{"formula": "K6NbSbSe8", "sg": "No. 146", "xc": "PBE", "remark": "doubtful: it includes the strain energy of another functional's geometry", "formation energy referenced to the R3c phases of K3SbSe4 and K3NbSe4 [meV atom⁻¹]": -3.396}